Computed values

| Compound | Space group | System | Method | Remark | Result |
|---|---|---|---|---|---|
| MgNi2O3 | Immm | (010) surface | r2SCAN+U | - | surface energy 1.13 J/m² |
| Sc3SiTe2 | C2/m | (131) surface | the study of adsorption in HSE06+D4 (starting from r2SCAN's structures) | - | adsorption energy of H by HSE06+D4 -0.03 eV |
| PbCdSbAs | Cc, no. 9 | - | r2SCAN+rVV10 | - | shear modulus 18 GPa; Young's modulus 48 GPa |
| Cu16Zn7CrSn8Se24S8 | P1 | - | r2SCAN meta-GGA | - | shear modulus 25 GPa; Young's modulus 67 GPa |
| GaHgSbTe | R3m, no. 160 | - | the study of doping limits (r2SCAN, against HSE06's band edges) | - | n-type doping limit below the conduction-band bottom -0.39 eV; p-type doping limit above the valence-band top 0.17 eV; higher doping limit 0.17 eV |
| Ni2Ta9S6 | P-62m | (11-20) surface, no spin | r2SCAN meta-GGA | - | surface energy 1.44 J/m² |
| Sm2O2Te | I4/mmm | - | HSE06 hybrid DFT | 4f levels left out | calculated least direct gap 2.96 eV; calculated band gap with spin-orbit coupling 2.01 eV |
| Sc$_{4}$Sb$_{3}$S | Cmmm, no. 65 | - | r2SCAN+rVV10 | - | shear modulus 48 GPa; Young's modulus 120 GPa |